At the DFT-r2SCAN level, Ni3TlBiS2 (space group R-3m) shows a crystal density of 8.78 g/cm^3, an E_coh per atom of 3.76 eV per atom and a total density of states (TDOS) at EF of 0.584 per eV per atom. According to DFT-r2SCAN, the iron indium silicide FeIn4Si5 (space group #156) has a crystal density of 5.17 g/cm^3, an E_coh per atom of 3.79 eV per atom and a total density of states (TDOS) at EF of 0.23 per eV per atom. According to r2SCAN+rVV10, the tungsten molybdenum oxide WMoO5 (space group #7) has a crystal density of 7.26 g/cm^3, a ΔE vs. competing phases of 30 meV atom⁻¹, an E_coh per atom of 6.32 eV per atom and a total density of states (TDOS) at EF of 0.14 per eV per atom. According to r2SCAN+rVV10, FeGeTe3 (space group P21/m) has a crystal density of 6.59 g/cm^3, a ΔE vs. competing phases of 71 meV atom⁻¹, an E_coh per atom of 3.32 eV per atom and a total density of states (TDOS) at EF of 0.53 per eV per atom. According to DFT-r2SCAN, the niobium molybdenum oxide Nb2MoO6 (space group #14) has a crystal density of 6.14 g/cm^3, a ΔE vs. competing phases of 21 meV atom⁻¹ and an E_coh per atom of 6.53 eV per atom. At the DFT-r2SCAN level, LiNbO3-type manganese metastannate shows a crystal density of 6.27 g/cm^3, a ΔE vs. competing phases of 42 meV atom⁻¹ and an E_coh per atom of 4.87 eV per atom. According to r2SCAN+rVV10, HoCCl6 (space group #162) has a crystal density of 2.85 g/cm^3 and a ΔE vs. competing phases of 25 meV atom⁻¹. According to r2SCAN+rVV10, Sc3CHS2 (space group #160) has a crystal density of 3.60 g/cm^3, a ΔE vs. competing phases of 15 meV atom⁻¹ and an E_coh per atom of 5.70 eV per atom. According to DFT-r2SCAN, VRhGa2 (space group R-3m) has a crystal density of 8.29 g/cm^3, a ΔE vs. competing phases of 80 meV atom⁻¹, an E_coh per atom of 4.39 eV per atom and a total density of states (TDOS) at EF of 0.30 per eV per atom. At the DFT-r2SCAN level, NaLiTe (space group P4/nmm) shows a crystal density of 3.49 g/cm^3, a ΔE vs. competing phases of -13 meV atom⁻¹ and an E_coh per atom of 2.82 eV per atom. At the DFT-r2SCAN level, platinous oxide (space group #47) shows a crystal density of 13.25 g/cm^3, an E_coh per atom of 4.63 eV per atom and a total density of states (TDOS) at EF of 0.496 per eV per atom. Experiment gives PtO (P42/mmc) a density of 14.1 g/cm³. At the r2SCAN+rVV10 level, Ga2TaTe5 (space group P-1) shows a crystal density of 6.41 g/cm^3, a ΔE vs. competing phases of 51 meV atom⁻¹, an E_coh per atom of 3.71 eV per atom and a total density of states (TDOS) at EF of 0.25 per eV per atom.